Simulation summary

α-alumina (space group R3̄c, rhombohedral), Mo(Al), charge +1, spin 1, about C1 symmetry, nucleus: Al with 6 O at 1.82 to 2.01 Å, 2.87 Å from the atom with the most spin by r2SCAN on HSE06 geometries => aluminum-27 nuclear quadrupole coupling eQV_zz/h -2.57 MHz, net spin within the atom's Voronoi cell 0.003 electrons